*BCl3 → *BCl2 + *Cl over Ru(0001) | harmonic transition-state theory on r2SCAN+rVV10//rev-vdW-DF2 (remark: the same calculation in rev-vdW-DF2 missed its lab check on barriers) | 200 °C forward rate constant, log10(k/s⁻¹) 12.4 | 300 °C forward rate constant, log10(k/s⁻¹) 12.5 | 400 °C forward rate constant, log10(k/s⁻¹) 12.5 | base-10 logarithm of the per-site reverse rate constant in s⁻¹ at 300 °C and unit coverages 3.6 | log10 of the probability of reaction per surface impingement from the gas at 300 °C 0.0
reaction Rh(Me-amd)* + O* → Rh* + CH3NC(CH3)(O)NCH3* on Rh(111), Me-amd: N,N'-dimethylacetamidinate | harmonic transition-state theory on rev-vdW-DF2 (remark: this method missed its lab check on barriers; the saddle is only one stage's, and another may be higher; the barrier may be too low, as DFT didn't follow the whole path; DFT didn't follow the whole path) | log10 of the forward reaction rate per site in s⁻¹ at unit coverages and 200 °C 1.1 | log10 of the forward reaction rate per site in s⁻¹ at unit coverages and 300 °C 3.0 | log10 of the forward reaction rate per site in s⁻¹ at unit coverages and 400 °C 4.4
reaction C5H6* → C5H5* + H* on the Al-terminated RuAl(100) surface | harmonic transition-state theory on r2SCAN+rVV10//rev-vdW-DF2 (remark: the same calculation in rev-vdW-DF2 missed its lab check on barriers) | 200 °C forward rate constant, log10(k/s⁻¹) 5.1 | 300 °C forward rate constant, log10(k/s⁻¹) 6.6 | 400 °C forward rate constant, log10(k/s⁻¹) 7.7 | base-10 logarithm of the per-site reverse rate constant in s⁻¹ at 300 °C and unit coverages 5.1 | log10 of the probability of reaction per surface impingement from the gas at 300 °C -0.1
reaction Ir(EtCp)(chd)* → Ir(chd)* + (EtCp)* on Ir(111), chd: 1,3-cyclohexadiene | harmonic transition-state theory on RPBE//rev-vdW-DF2 (remark: DFT didn't follow the whole path; the saddle is mainly another motion than the bond's breaking; the reactant is unbound in this method, so this means little) | 200 °C forward rate constant, log10(k/s⁻¹) 2.5 | 300 °C forward rate constant, log10(k/s⁻¹) 4.3 | 400 °C forward rate constant, log10(k/s⁻¹) 5.6
Mo(acac)2* + O* → Mo(CH3C(O)CC(CH3)O)(acac)* + OH* on Mo(110), acac: acetylacetonate | harmonic transition-state theory on rev-vdW-DF2 (remark: this method missed its lab check on barriers; the barrier may be too low, as DFT didn't follow the whole path) | log10 of the forward reaction rate per site in s⁻¹ at unit coverages and 200 °C -4.3 | log10 of the forward reaction rate per site in s⁻¹ at unit coverages and 300 °C -1.4 | log10 of the forward reaction rate per site in s⁻¹ at unit coverages and 400 °C 0.6 | base-10 logarithm of the per-site reverse rate constant in s⁻¹ at 300 °C and unit coverages 3.7
reaction H2* → 2 H* on Mo/Si-terminated tetragonal MoSi2(110) | harmonic transition-state theory on rev-vdW-DF2 (remark: this method missed its lab check on barriers) | 200 °C forward rate constant, log10(k/s⁻¹) 10.7 | 300 °C forward rate constant, log10(k/s⁻¹) 11.1 | 400 °C forward rate constant, log10(k/s⁻¹) 11.4 | base-10 logarithm of the per-site reverse rate constant in s⁻¹ at 300 °C and unit coverages 11.3 | log10 of the probability of reaction per surface impingement from the gas at 300 °C 0.0
splitting of chemisorbed HCO into adsorbed CO and a hydrogen adatom on Si-terminated C54-type TiSi2(111) | harmonic transition-state theory on optB88-vdW//rev-vdW-DF2 (remark: the same calculation in rev-vdW-DF2 missed its lab check on barriers; no saddle was found on the path) | 200 °C forward rate constant, log10(k/s⁻¹) 6.7 | 300 °C forward rate constant, log10(k/s⁻¹) 8.1 | 400 °C forward rate constant, log10(k/s⁻¹) 9.1 | base-10 logarithm of the per-site reverse rate constant in s⁻¹ at 300 °C and unit coverages 4.9